DFT results

BEEF-vdW, on RPBE's structures gives the (131) surface of YNiGe2 in Cmcm an energy of adsorption E_ad of hydrogen at the BEEF-vdW level of -0.03 eV, an energy of adsorption E_ad of sulfur at the BEEF-vdW level of -1.75 eV and a difference in adsorption energies ΔE_ads(H) − ΔE_ads(S) at the BEEF-vdW level of 1.72 eV.
r2SCAN meta-GGA predicts that Be2PN3 in Cmc21 has a cell volume per atom of 8 Å3/atom.
r2SCAN meta-GGA predicts that the monoclinic Y15MnO16(O2)8(20-1) surface in Cm has a surface energy of 1.1 J/m².
HSE06 hybrid DFT gives monoclinic K2HfTe3 in P21/m a calculated minimum direct band gap of 1.27 eV and a calculated band gap including spin-orbit coupling of 1.09 eV.
r2SCAN+rVV10 predicts that hexagonal ScBC in P63/mmc has a shear modulus G of 229 GPa and an E-modulus of 518 GPa.
r2SCAN+rVV10 predicts that the orthorhombic Ga8AsP7Se32(100) surface in I222 has a surface energy of 0.5 J/m².
DD-r2SCANH with spin-orbit coupling predicts that wurtzite-stannite Cu2CdSiS4 has a calculated electronic band gap of 2.5 eV. As measured, it has a band gap of 2.45 eV (wurtz-stannite, 300 K, indirect).
r2SCAN+rVV10 gives tetragonal ordered Hg0.75Zn0.25Se in I-42m a net spin moment of 0.0 Bohr magnetons per atom.
the study of a defect (r2SCAN, against HSE06's band edges) predicts that a Sb dopant on a Ti site (Sb_Ti) in Ruddlesden-Popper strontium orthotitanate in I4/mmm has a defect formation energy E_f (E_F at midgap, most favorable chemical potentials) of -1.02 eV and a defect formation energy at mid-gap on the lowest-energy site under the most favorable growth conditions of -1.02 eV.
r2SCAN meta-GGA gives the (010) surface of Ag2Au5 in C2/c a workfunction of 4.9 eV.
r2SCAN meta-GGA gives orthorhombic Cu6InGe in Pmm2 a ρ of 9.02 g/cm³, an E_hull (compound itself excluded from the hull) of 28 meV/atom, a cohesive energy of the solid of 3.69 eV/atom and a total density of states (TDOS) at E_F of 0.29 per eV per atom.
r2SCAN+rVV10 predicts that orthorhombic Mg3Pd3Zn2 in Immm has a cell volume per atom of 15 Å3/atom.
r2SCAN+rVV10, against HSE06's band edges gives a Li dopant on a Mg site (Li_Mg) in monoclinic Mg2Cd2TeSe3 in C2 a trap depth of the deepest defect level, relative to the nearest band edge of 0.68 eV, an acceptor ionization energy of 0.68 eV, a classical carrier capture barrier ΔE_b of 0.80 eV and a peak position of the acceptor luminescence band of 1.23 eV.
r2SCAN meta-GGA predicts that orthorhombic Ca3PdGe3 in Cmcm has a B_0 of 63 GPa.
r2SCANh predicts that monoclinic Zn8MoTe7O32 in C2 has a cell volume per atom of 11 Å3/atom.
r2SCAN meta-GGA predicts that La2ZnSnO6 in P21/c has a net spin moment of 0.0 Bohr magnetons per atom.